First-principles data

Ir (Fm-3m), free-standing 1.69 nm diameter [110] nanowire, 43 atoms per repeat, 300 K, current along the wire by DFT (r2SCAN) (remark: not checked against measurements; the k-mesh may miscount a channel) → ballistic conductance Gb 44.5 G₀, area-normalized ballistic conductance 1.53 ×10¹⁵ S/m², area-normalized ballistic conductance relative to bulk 0.761, conductivity relative to bulk at the same constant relaxation time 0.447
cubic Al (#225), isolated [100] nanowire with a diameter of 1.51 nm, made, 45 atoms per repeat, 300 K, current along the wire by PBEsol on rescaled r2SCAN geometries (remark: not checked against measurements) → ballistic conductance at E − EF = -0.2 eV 27.5 G₀, ballistic conductance at E − EF = -0.1 eV 28.8 G₀, ballistic conductance at E − EF = +0.1 eV 29.4 G₀, ballistic conductance at E − EF = +0.2 eV 30.2 G₀
orthorhombic RhSi (#62), isolated [010] nanowire with a diameter of 0.58 nm, made, 6 atoms per repeat, as Rh3Si3, 300 K, current along the wire by RPBE on rescaled r2SCAN geometries (remark: not checked against measurements) → ballistic conductance Gb 1.98 G₀, area-normalized ballistic conductance 0.566 ×10¹⁵ S/m², area-normalized ballistic conductance relative to bulk 1.55, conductivity relative to bulk at the same constant relaxation time 1.04
cubic Pt (#225), isolated [100] nanowire with a diameter of 0.44 nm, made, 4 atoms per repeat, 300 K, current along the wire by DFT-PBEsol (remark: not checked against measurements) → ballistic conductance at E − EF = -0.2 eV 2.45 G₀, ballistic conductance at E − EF = -0.1 eV 3.36 G₀, ballistic conductance at E − EF = +0.1 eV 4.00 G₀, ballistic conductance at E − EF = +0.2 eV 4.00 G₀
cubic Rh (#225), isolated [100] nanowire with a diameter of 0.98 nm, made, 21 atoms per repeat, 300 K, current along the wire by PBEsol on rescaled r2SCAN geometries (remark: not checked against measurements; functionals differ widely on its moments) → ballistic conductance at E − EF = -0.2 eV 10.5 G₀, ballistic conductance at E − EF = -0.1 eV 11.4 G₀, ballistic conductance at E − EF = +0.1 eV 9.63 G₀, ballistic conductance at E − EF = +0.2 eV 9.93 G₀
cubic RuSi (#221), isolated [100] nanowire with a diameter of 0.93 nm, made, 16 atoms per repeat, as Ru8Si8, 300 K, current along the wire by PBEsol + non-self-consistent spin-orbit coupling on rescaled r2SCAN geometries (remark: not checked against measurements; functionals differ widely on its moments; its moments gain little, and may vanish with more k-points) → ballistic conductance Gb 7.47 G₀, area-normalized ballistic conductance 0.854 ×10¹⁵ S/m², area-normalized ballistic conductance relative to bulk 1.95, conductivity relative to bulk at the same constant relaxation time 0.805
orthorhombic TiSi (#62), isolated [001] nanowire with a diameter of 0.48 nm, made, 6 atoms per repeat, as Ti3Si3, 300 K, current along the wire by PBEsol on rescaled r2SCAN geometries (remark: not checked against measurements; partly reconstructed from the ideal cut; functionals differ widely on its moments) → ballistic conductance Gb 1.90 G₀, area-normalized ballistic conductance 0.837 ×10¹⁵ S/m², area-normalized ballistic conductance relative to bulk 3.41, conductivity relative to bulk at the same constant relaxation time 2.88
cubic RuAl (#221), isolated [100] nanowire with a diameter of 0.48 nm, made, 4 atoms per repeat, as Al2Ru2, 300 K, current along the wire by RPBE on rescaled r2SCAN geometries (remark: not checked against measurements) → ballistic conductance at E − EF = -0.2 eV 4.89 G₀, ballistic conductance at E − EF = -0.1 eV 4.10 G₀, ballistic conductance at E − EF = +0.1 eV 3.16 G₀, ballistic conductance at E − EF = +0.2 eV 2.96 G₀
tetragonal WSi2 (#139), isolated [100] nanowire with a diameter of 1.26 nm, made, 30 atoms per repeat, as W10Si20, 300 K, current along the wire by RPBE on rescaled r2SCAN geometries (remark: not checked against measurements) → ballistic conductance at E − EF = -0.2 eV 7.59 G₀, ballistic conductance at E − EF = -0.1 eV 6.66 G₀, ballistic conductance at E − EF = +0.1 eV 6.62 G₀, ballistic conductance at E − EF = +0.2 eV 8.08 G₀
cubic Ag (#225), isolated [110] nanowire with a diameter of 0.55 nm, made, 4 atoms per repeat, 300 K, current along the wire by DFT (r2SCAN) (remark: not checked against measurements) → ballistic conductance at E − EF = -0.2 eV 2.97 G₀, ballistic conductance at E − EF = -0.1 eV 3.00 G₀, ballistic conductance at E − EF = +0.1 eV 3.00 G₀, ballistic conductance at E − EF = +0.2 eV 3.04 G₀
hexagonal MoP (#187), isolated [10-10] nanowire with a diameter of 0.92 nm, made, 26 atoms per repeat, as Mo13P13, 300 K, current along the wire by PBEsol on rescaled r2SCAN geometries (remark: not checked against measurements; functionals differ widely on its moments) → ballistic conductance at E − EF = -0.2 eV 3.48 G₀, ballistic conductance at E − EF = -0.1 eV 2.77 G₀, ballistic conductance at E − EF = +0.1 eV 4.12 G₀, ballistic conductance at E − EF = +0.2 eV 4.46 G₀
NiSi (Pnma), free-standing 0.64 nm diameter [100] nanowire, 14 atoms per repeat, as Ni7Si7, 300 K, current along the wire by DFT (r2SCAN) (remark: not checked against measurements; partly reconstructed from the ideal cut; magnetic here, unlike the bulk, perhaps spuriously; functionals differ widely on its moments; another spin state competes) → ballistic conductance Gb 1.30 G₀, area-normalized ballistic conductance 0.310 ×10¹⁵ S/m², area-normalized ballistic conductance relative to bulk 0.478, conductivity relative to bulk at the same constant relaxation time 0.188, majority-spin fraction of the ballistic conductance 43 %
Ta (Im-3m), free-standing 0.79 nm diameter [100] nanowire, 9 atoms per repeat, 300 K, current along the wire by PBEsol + non-self-consistent spin-orbit coupling on rescaled r2SCAN geometries (remark: not checked against measurements; functionals differ widely on its moments; its moments gain little, and may vanish with more k-points) → ballistic conductance Gb 10.2 G₀, area-normalized ballistic conductance 1.64 ×10¹⁵ S/m², area-normalized ballistic conductance relative to bulk 0.879, conductivity relative to bulk at the same constant relaxation time 0.642
tetragonal MoSi2 (#139), isolated [110] nanowire with a diameter of 0.58 nm, made, 9 atoms per repeat, as Mo3Si6, 300 K, current along the wire by PBEsol + non-self-consistent spin-orbit coupling on rescaled r2SCAN geometries (remark: not checked against measurements; partly reconstructed from the ideal cut) → ballistic conductance at E − EF = -0.2 eV 2.05 G₀, ballistic conductance at E − EF = -0.1 eV 0.942 G₀, ballistic conductance at E − EF = +0.1 eV 0.884 G₀, ballistic conductance at E − EF = +0.2 eV 1.83 G₀
cubic NiAl (#221), isolated [100] nanowire with a diameter of 0.56 nm, made, 6 atoms per repeat, as Al3Ni3, 300 K, current along the wire by DFT (r2SCAN) (remark: not checked against measurements; magnetic here, unlike the bulk, perhaps spuriously; functionals differ widely on its moments; its moments gain little, and may vanish with more k-points) → ballistic conductance Gb 3.51 G₀, area-normalized ballistic conductance 1.11 ×10¹⁵ S/m², area-normalized ballistic conductance relative to bulk 1.12, conductivity relative to bulk at the same constant relaxation time 0.703, majority-spin fraction of the ballistic conductance 71 %
Cu (Fm-3m), free-standing 1.68 nm diameter [100] nanowire, 69 atoms per repeat, 300 K, current along the wire by RPBE on rescaled r2SCAN geometries (remark: not checked against measurements; the k-mesh may miscount a channel) → ballistic conductance Gb 25.9 G₀, area-normalized ballistic conductance 0.864 ×10¹⁵ S/m², area-normalized ballistic conductance relative to bulk 0.822, conductivity relative to bulk at the same constant relaxation time 0.646
TiAl (P4/mmm), free-standing 0.95 nm diameter [001] nanowire, indices of the four-atom cell, 18 atoms per repeat, as Al9Ti9, 300 K, current along the wire by PBEsol on rescaled r2SCAN geometries (remark: not checked against measurements) → ballistic conductance at E − EF = -0.2 eV 4.01 G₀, ballistic conductance at E − EF = -0.1 eV 3.79 G₀, ballistic conductance at E − EF = +0.1 eV 4.14 G₀, ballistic conductance at E − EF = +0.2 eV 3.27 G₀
cubic Al3Sc (#221), isolated [110] nanowire with a diameter of 1.55 nm, made, 64 atoms per repeat, as Al48Sc16, 300 K, current along the wire by RPBE on rescaled r2SCAN geometries (remark: not checked against measurements) → ballistic conductance at E − EF = -0.2 eV 9.72 G₀, ballistic conductance at E − EF = -0.1 eV 7.34 G₀, ballistic conductance at E − EF = +0.1 eV 8.58 G₀, ballistic conductance at E − EF = +0.2 eV 7.04 G₀
tetragonal NbAs (#109), isolated [100] nanowire with a diameter of 1.25 nm, made, 24 atoms per repeat, as Nb12As12, 300 K, current along the wire by RPBE on rescaled r2SCAN geometries (remark: not checked against measurements; partly reconstructed from the ideal cut; functionals differ widely on its moments; its moments gain little, and may vanish with more k-points) → ballistic conductance Gb 4.18 G₀, area-normalized ballistic conductance 0.260 ×10¹⁵ S/m², area-normalized ballistic conductance relative to bulk 4.86, conductivity relative to bulk at the same constant relaxation time 1.97
cubic CoSi2 (#225), isolated [100] nanowire with a diameter of 1.2 nm, made, 48 atoms per repeat, as Co16Si32, 300 K, current along the wire by DFT (r2SCAN) (remark: not checked against measurements; magnetic here, unlike the bulk, perhaps spuriously; functionals differ widely on its moments; its moments gain little, and may vanish with more k-points) → ballistic conductance Gb 4.62 G₀, area-normalized ballistic conductance 0.317 ×10¹⁵ S/m², area-normalized ballistic conductance relative to bulk 0.400, conductivity relative to bulk at the same constant relaxation time 0.189, majority-spin fraction of the ballistic conductance 58 %
hexagonal Co (#194), isolated [2-1-10] nanowire with a diameter of 0.87 nm, made, 14 atoms per repeat, 300 K, current along the wire by r2SCAN on rescaled PBEsol geometries (remark: not checked against measurements) → ballistic conductance at E − EF = -0.2 eV 9.82 G₀, ballistic conductance at E − EF = -0.1 eV 10.4 G₀, ballistic conductance at E − EF = +0.1 eV 10.4 G₀, ballistic conductance at E − EF = +0.2 eV 10.4 G₀
TiSi2 (Fddd), free-standing 0.56 nm diameter [001] nanowire, with a the shortest axis and c the longest, 15 atoms per repeat, as Ti5Si10, 300 K, current along the wire by RPBE on rescaled r2SCAN geometries (remark: not checked against measurements; partly reconstructed from the ideal cut; gapped, so only thermal carriers conduct and the value is very unsure) → ballistic conductance Gb 0.338 G₀, area-normalized ballistic conductance 0.104 ×10¹⁵ S/m², area-normalized ballistic conductance relative to bulk 0.197, conductivity relative to bulk at the same constant relaxation time 0.0422, majority-spin fraction of the ballistic conductance 36 %
cubic W (#229), isolated [100] nanowire with a diameter of 1.01 nm, made, 16 atoms per repeat, 300 K, current along the wire by RPBE on rescaled r2SCAN geometries (remark: not checked against measurements) → ballistic conductance at E − EF = -0.2 eV 11.0 G₀, ballistic conductance at E − EF = -0.1 eV 15.1 G₀, ballistic conductance at E − EF = +0.1 eV 14.6 G₀, ballistic conductance at E − EF = +0.2 eV 16.7 G₀
Mo (Im-3m), free-standing 0.75 nm diameter [100] nanowire, 9 atoms per repeat, 300 K, current along the wire by PBEsol + non-self-consistent spin-orbit coupling on rescaled r2SCAN geometries (remark: not checked against measurements; functionals differ widely on its moments) → ballistic conductance at E − EF = -0.2 eV 11.2 G₀, ballistic conductance at E − EF = -0.1 eV 12.8 G₀, ballistic conductance at E − EF = +0.1 eV 11.9 G₀, ballistic conductance at E − EF = +0.2 eV 9.43 G₀
cubic CoAl (#221), isolated [110] nanowire with a diameter of 0.85 nm, made, 20 atoms per repeat, as Al10Co10, 300 K, current along the wire by r2SCAN on rescaled PBEsol geometries (remark: not checked against measurements; very sensitive to the Fermi level) → ballistic conductance at E − EF = -0.2 eV 4.84 G₀, ballistic conductance at E − EF = -0.1 eV 3.45 G₀, ballistic conductance at E − EF = +0.1 eV 2.44 G₀, ballistic conductance at E − EF = +0.2 eV 3.34 G₀
cubic PtAl (#198), isolated [111] nanowire with a diameter of 1.18 nm, made, 64 atoms per repeat, as Al32Pt32, 300 K, current along the wire by PBEsol + non-self-consistent spin-orbit coupling on rescaled r2SCAN geometries (remark: not checked against measurements; the k-mesh may miscount a channel) → ballistic conductance Gb 2.75 G₀, area-normalized ballistic conductance 0.194 ×10¹⁵ S/m², area-normalized ballistic conductance relative to bulk 0.960, conductivity relative to bulk at the same constant relaxation time 0.366
cubic IrAl (#221), isolated [110] nanowire with a diameter of 1.84 nm, made, 84 atoms per repeat, as Al42Ir42, 300 K, current along the wire by PBEsol on rescaled r2SCAN geometries (remark: not checked against measurements; the k-mesh may miscount a channel) → ballistic conductance at E − EF = -0.2 eV 12.1 G₀, ballistic conductance at E − EF = -0.1 eV 12.2 G₀, ballistic conductance at E − EF = +0.1 eV 12.5 G₀, ballistic conductance at E − EF = +0.2 eV 12.9 G₀
cubic CoSi (#198), isolated [100] nanowire with a diameter of 1.08 nm, made, 38 atoms per repeat, as Co19Si19, 300 K, current along the wire by PBEsol on rescaled r2SCAN geometries (remark: not checked against measurements; functionals differ widely on its moments) → ballistic conductance at E − EF = -0.2 eV 2.57 G₀, ballistic conductance at E − EF = -0.1 eV 2.65 G₀, ballistic conductance at E − EF = +0.1 eV 3.54 G₀, ballistic conductance at E − EF = +0.2 eV 3.47 G₀
hexagonal TaN (#187), isolated [10-10] nanowire with a diameter of 1.23 nm, made, 56 atoms per repeat, as Ta28N28, 300 K, current along the wire by DFT (r2SCAN) (remark: not checked against measurements; magnetic here, unlike the bulk, perhaps spuriously; very sensitive to the Fermi level; another spin state competes; the k-mesh may miscount a channel) → ballistic conductance at E − EF = -0.2 eV 2.18 G₀, ballistic conductance at E − EF = -0.1 eV 2.26 G₀, ballistic conductance at E − EF = +0.1 eV 1.75 G₀, ballistic conductance at E − EF = +0.2 eV 1.81 G₀
cubic Nb (#229), isolated [100] nanowire with a diameter of 0.65 nm, made, 6 atoms per repeat, 300 K, current along the wire by PBEsol on rescaled r2SCAN geometries (remark: not checked against measurements; functionals differ widely on its moments; its moments gain little, and may vanish with more k-points) → ballistic conductance Gb 6.10 G₀, area-normalized ballistic conductance 1.46 ×10¹⁵ S/m², area-normalized ballistic conductance relative to bulk 0.740, conductivity relative to bulk at the same constant relaxation time 0.871
hexagonal TaSi2 (#180), isolated [2-1-10] nanowire with a diameter of 0.48 nm, made, 6 atoms per repeat, as Ta2Si4, 300 K, current along the wire by RPBE on rescaled r2SCAN geometries (remark: not checked against measurements; partly reconstructed from the ideal cut) → ballistic conductance at E − EF = -0.2 eV 0.998 G₀, ballistic conductance at E − EF = -0.1 eV 0.955 G₀, ballistic conductance at E − EF = +0.1 eV 2.09 G₀, ballistic conductance at E − EF = +0.2 eV 3.36 G₀
cubic RhAl (#221), isolated [100] nanowire with a diameter of 1.46 nm, made, 38 atoms per repeat, as Al19Rh19, 300 K, current along the wire by DFT (r2SCAN) (remark: not checked against measurements) → ballistic conductance at E − EF = -0.2 eV 13.4 G₀, ballistic conductance at E − EF = -0.1 eV 11.2 G₀, ballistic conductance at E − EF = +0.1 eV 10.3 G₀, ballistic conductance at E − EF = +0.2 eV 10.1 G₀